Formula	Symmetry	System	Theory	Remark	Result
Lu2AlSi2	Immm	r2SCAN structure, axes a < b < c	PBEsol + Boltzmann transport with a constant mean free path	not checked against measurements	[ρ(B) − ρ(0)]/ρ(0) (orbital, B ⊥ J, mean of three axes, Bλ = 100 T nm) 1.3 %; [ρ(B) − ρ(0)]/ρ(0) (orbital, B ⊥ J, mean of three axes, Bλ = 1000 T nm) 37 %; orbital magnetoresistance with field parallel to current (average of three axes, B times mean free path = 100 T nm) 0.56 %; orbital magnetoresistance with field parallel to current (average of three axes, B times mean free path = 1000 T nm) 13 %
BaTiO3(001) thin-film capacitor (polar tetragonal P4mm phase) with TiC(001) electrodes at zero bias (short circuit)	-	17 cation planes thick, ending in TiO2, rock-salt TiC strained to fit the film, abrupt single-domain model, planes counted from the interface that the polarization points away from	r2SCAN+rVV10	not checked against measurements; the electrode is strained by up to 8.2%	out-of-plane polar cation–anion displacement in cation layer 1 0.12 angstrom; out-of-plane polar cation–anion displacement in cation layer 2 0.04 angstrom; out-of-plane polar cation–anion displacement in cation layer 3 0.09 angstrom; out-of-plane polar cation–anion displacement in cation layer 4 0.07 angstrom; out-of-plane polar cation–anion displacement in cation layer 5 0.09 angstrom; out-of-plane polar cation–anion displacement in cation layer 6 0.07 angstrom